Computed values

Compound; Symmetry; System; Method; Cell volume per atom [Å3/atom]
ordered AlAs₀.₂₅Sb₀.₇₅; R3m; (0001)-plane biaxial strain: +1%; GGA-PBE; 29.1